scalar-relativistic LDA run on free pair of neutral yttrium and zirconium atoms, lowest electronic state found, relative to the separated-atom limit (remark: not checked against measurements) finished: interaction energy (2.2 Å apart) = -3.007 eV, interaction energy (2.4 Å apart) = -3.211 eV
scalar-relativistic ωB97M-V run on free pair of neutral tin and bismuth atoms, lowest electronic state found, relative to the separated-atom limit (remark: not checked against measurements) finished: interaction energy (0.4 Å apart) = 8969.4 eV, interaction energy (0.45 Å apart) = 6306.0 eV, interaction energy (0.5 Å apart) = 4592.1 eV, interaction energy (0.6 Å apart) = 2597.4 eV, interaction energy (0.7 Å apart) = 1515.2 eV, interaction energy (0.8 Å apart) = 919.0 eV